Calculated properties

Within r2SCAN, an O atom (bonded to 1 In and 3 Zn; 2.68 Å from the defect) at an O vacancy (charge +2; the missing O was bonded to 1 In and 3 Zn; nearest metals Zn at 2.0 Å, In at 2.2 Å, Zn at 2.4 Å, Zn at 2.7 Å and Zn at 3.3 Å) in a-InGaZnO4 (remark: such values missed their lab check; a learned potential made the glass; includes a lasting rearrangement of the glass) is found to have a C_Q(¹⁷O) of 2.95 MHz and an electric-field-gradient (EFG) asymmetry η of 0.26.
Within r²SCAN with semicore states, an O atom (bonded to 3 In and 1 Zn at 1.93 to 2.21 Å) in amorphous phase of In-Ga-Zn-O with 10:1:1 cation stoichiometry (defect-free, quenched sample 2) (remark: such values missed their lab check; a learned potential made the glass) is found to have a C_Q(¹⁷O) of -2.07 MHz.